First-principles data

Mn3Hf2N5 (space group R-3m); r2SCAN meta-GGA (remark: the magnetic order is undecided); largest atomic moment 4.09 μB; magnetisation 0.00 T; size of the spin polarisation at Fermi level 0.00 %
Ag3PdIn2S6O24 (space group P-1, no. 2); r²SCANh (remark: the magnetic order is undecided); largest atomic moment 0.65 μB; magnetisation 0.02 T; lead of parallel spins over the best other order 0.0 meV per magnetic atom
Cu3Ba4O7 (space group P42/mmc, no. 131); r²SCAN+U; largest atomic moment 0.52 μB; magnetisation 0.00 T
TaSnN2 (space group P63/mmc, no. 194); r2SCAN meta-GGA (remark: the magnetic order is undecided); largest atomic moment 0.21 μB; magnetisation 0.11 T; size of the spin polarisation at Fermi level 12 %; lead of parallel spins over the best other order 1 meV per magnetic atom
Ru2BiO6 (space group P-31m, no. 162); r2SCAN meta-GGA; largest atomic moment 1.29 μB; magnetisation 0.00 T; lead of parallel spins over the best other order -39 meV per magnetic atom
Na4Fe5Ge7O24 (space group P1); r²SCAN+U; largest atomic moment 3.98 μB; magnetisation 0.00 T; lead of parallel spins over the best other order -69 meV per magnetic atom
Fe2O3 (space group C2/m, no. 12); HSE06 hybrid DFT; largest atomic moment 3.96 μB; magnetisation 0.00 T; lead of parallel spins over the best other order -245 meV per magnetic atom; vs lab value: Fe2O3 (α, corundum, R-3c): ordered moment 5 μB (for Fe, approximate, neutron diffraction); Fe2O3 (γ (maghemite)): saturation magnetisation 0.547 T
W6ThLa3O24 (space group P1, no. 1); HSE06 hybrid DFT; largest atomic moment 0.33 μB; magnetisation 0.02 T